Cs3KAuCl3 (P4/mmm) by HSE → highest Γ-point phonon frequency of the simulation cell 108.0 1/cm, mixing energy relative to K₄AuCl₃ and Cs₄AuCl₃ in the Pm3̄m structure 18.54 meV per atom